Calculations on PtGeSe (No. 29) with r²SCAN+rVV10 yield a theoretical density of 10.43 g/cm^3, a decomposition energy (negative if stable) of -199 meV atom⁻¹ and a crystal binding energy relative to isolated atoms of 4.90 eV per atom. As measured, it has a density of 10.57 g/cm³ (X-ray density).